Calculations on a surface O atom (bonded to 3 Hf; 1.2 Å below the surface's top heavy atom; one of 3 alike) of hydroxylated monoclinic HfO2(-111), with 2.3 terminal OH and 2.3 bridging OH per nm² with r²SCAN+rVV10 yield a shortest bond length O-Hf of 2.08 Å and a longest bond length O-Hf of 2.23 Å.